First-principles data

NbSe2 [#194], Ir-on-Nb substitution (Ir(Nb)) (site 2 of 2), 1 out of 12 by r2SCAN+D3(BJ)-ATM => electronic density of states near the Fermi level (within about 0.4 eV) 0.585 states/eV per atom
scheelite-type BaWO4 [I41/a], (001) surface, 12.5 Å film by HSE06@PBE => calculated E_g^dir 6.354 eV
Ga2SnBi2 [#139] by LDA => electronic density of states near the Fermi level (within about 0.4 eV) 0.536 states/eV per atom
tetragonal LaVO4, Ca-on-La substitution (Ca(La)), 1 out of 6 by PBEsol => total spin moment m_s of the cell 0.941 μB, largest local spin magnetic moment μ_spin 0.055 μB